DFT results

Formula, Space group, Theory, Result
Li₃PSe₄, I4̄2m, PET-OMAD-S+D3(BJ) (machine-learned potential), elastic stiffness c44 13.90 GPa; Poisson's ratio (Voigt–Reuss–Hill average) 0.403; vL (polycrystal) 3.439 km s⁻¹; isotropic aggregate VS 1.388 km s⁻¹; elastic Debye temperature θD 169.1 K
SnGe₇Si₄, P3m1, PET-MAD-S 1.6 (machine-learned potential), elastic stiffness c44 34.29 GPa; Poisson's ratio (Voigt–Reuss–Hill average) 0.247; Vickers hardness (empirical model) 6.227 GPa
Al₅V₂, P4/mbm, PET-MAD-S 1.6 (machine-learned potential), elastic stiffness c44 48.87 GPa
litharge (PbO), -, PET-OMat-S+D3(BJ) (machine-learned potential), elastic stiffness c44 13.89 GPa
MnV₂, P3̄m1, SevenNet-l3i5 (machine-learned potential), elastic stiffness c44 45.21 GPa; Poisson's ratio (Voigt–Reuss–Hill average) 0.342; vL (polycrystal) 6.116 km s⁻¹; isotropic aggregate VS 2.994 km s⁻¹; elastic Debye temperature θD 430.1 K
Al₃In₃P₂Sb₄, P3m1, PET-OMat-S (machine-learned potential), elastic stiffness c44 22.42 GPa; Poisson's ratio (Voigt–Reuss–Hill average) 0.278; Vickers hardness (empirical model) 3.713 GPa
HgCdSeTe, P3m1, Stillinger-Weber (force field), elastic stiffness c44 17.77 GPa; Poisson's ratio (Voigt–Reuss–Hill average) 0.317; vL (polycrystal) 3.226 km s⁻¹; isotropic aggregate VS 1.671 km s⁻¹; elastic Debye temperature θD 177.5 K
SnPb₄S₂Se₃, R3̄m, SevenNet-0 (machine-learned potential), elastic stiffness c44 33.21 GPa; Poisson's ratio (Voigt–Reuss–Hill average) 0.308; vL (polycrystal) 3.155 km s⁻¹; isotropic aggregate VS 1.662 km s⁻¹; elastic Debye temperature θD 181.3 K
Al₄P₂S₃, P6̄m2, PET-OMAD-S (machine-learned potential), elastic stiffness c44 6.04 GPa
AlGaIn₂O₆, R3, MACE-MPA-0 (machine-learned potential), elastic stiffness c44 72.90 GPa; highest zone-center phonon frequency of the computed cell 628.1 cm⁻¹; enthalpy of mixing ΔH_mix from the R3 end members In₃AlO₆ and Ga₃AlO₆ 9.036 meV per atom; Poisson's ratio (Voigt–Reuss–Hill average) 0.291; vL (polycrystal) 6.582 km s⁻¹; isotropic aggregate VS 3.571 km s⁻¹
TaScO₄, I4̄m2, DFT-PBEsol, elastic stiffness c44 32.78 GPa
NbWSSe3, P3m1, optB88-vdW, elastic stiffness c44 9.19 GPa; Poisson's ratio (Voigt–Reuss–Hill average) 0.265